First-principles data

Task: estimate the a learned potential (on structures that it relaxed and DFT didn't) result for Ca2MgZnAs2Cl2 in P3m1 (ion: Cl, by: vacancy, directions: 1).
Answer: Cl vacancy migration barrier along the lowest-energy path (machine-learning potential) 0.81 eV